DFT-PBEsol run on RhAl3 (Pm-3m) (remark: without LO-TO splitting) finished: highest phonon wavenumber at q = 0 (without LO–TO splitting) = 371 cm-1
B3PW91 run on SnSi5 (P3m1) finished: calculated band gap = 1.11 eV